At the rev-vdW-DF2 level, the dissociation of SiH$_{3}$OCH(CH$_{2}$N(CH$_{3}$)$_{2}$)(CH$_{3}$)* into SiH$_{2}$OCH(CH$_{2}$N(CH$_{3}$)$_{2}$)(CH$_{3}$)* and H* on Cu(111) (remark: not checked against measurements) shows a reaction energy (each species adsorbed separately) of -0.71 eV.
According to rev-vdW-DF2, CH$_{3}$C on the mixed nickel/silicon-terminated NiSi (111) surface has a shortest bond from adsorbate C to surface Si of 1.98 Å, a C-C bond length within the adsorbate of 1.53 Å and a C-H bond length within the adsorbate of 1.10 Å.
According to transition-state theory on optB88-vdW//r2SCAN+rVV10, the reaction FC6H4NH2 → C6H5FN* + H* (by C-H scission) on clean W(110) surface (1.13 nm² supercell, gas pressure 10 Pa) (remark: r2SCAN+rVV10 missed its lab check on sticking probabilities; assumes that the H is carried off; with estimated vibrations) has a log10 of the net rate per site in s⁻¹, ignoring competing reactions (150 °C) of 4.0, a log10 of the net rate per site in s⁻¹, ignoring competing reactions (250 °C) of 4.3, a log10 of the net rate per site in s⁻¹, ignoring competing reactions (350 °C) of 4.3 and a log10 of the net rate per site in s⁻¹, ignoring competing reactions (450 °C) of 4.3.
At the DFT (r2SCAN) level, a defect pair of a Si-for-Hf substitution and an Al-for-Hf substitution (Si$_{\mathrm{Hf}}$–Al$_{\mathrm{Hf}}$) in monoclinic HfO$_{2}$ [P2$_{1}$/c] (charge -1, atom: Al with 6 O at 1.85 to 2.01 Å, part of the defect) shows a Bader charge of Al (ground state) of 2.52 e.
At the RPBE level, the asymmetric Σ3 [1-10] tilt boundary in NaCl-type TiC with (22-1) of one grain facing (001) of the other (remark: not checked against measurements) shows a work of separation of 2.73 J/m².
According to rev-vdW-DF2, an adlayer of Cp on Si/Ti-terminated C54-TiSi2(131) (axes a < b < c) (A = 1.11 nm²) (remark: not checked against measurements) has a mean formation energy per adsorbate (0.9 per nm², against CH4(g) and H2(g)) of 3.81 eV, a mean formation energy per adsorbate (1.8 per nm², against CH4(g) and H2(g)) of 3.90 eV, a mean formation energy per adsorbate (2.7 per nm², against CH4(g) and H2(g)) of 4.39 eV and a mean formation energy per adsorbate (3.6 per nm², against CH4(g) and H2(g)) of 4.72 eV.
According to r2SCAN+rVV10, HF adsorbed on α-quartz SiO2(10-10) with 7.6 vicinal silanols per nm² (undissociated, 0.76 molecules/nm²) (remark: this method missed its lab check) has an adsorption energy (negative if bound) of -0.66 eV.
According to DFT (r2SCAN), an O atom (bonded to 1 In and 2 Ga; 2.38 Å from the defect) at an O vacancy (charge 0; the missing O was bonded to 2 Ga and 1 Zn; nearest metals Ga at 1.1 Å, Zn at 2.1 Å, Ga at 2.8 Å, Ga at 3.0 Å and Ga at 3.2 Å) in a-InGaZnO$_{4}$ (remark: not checked against measurements; a learned potential made the glass; with the core hole its sign may differ) has an initial-state O 1s binding-energy shift (relative to its element's mean in the defect-free film) of 0.56 eV and an initial-state O 1s binding-energy shift (relative to the same atom without the defect) of 0.60 eV.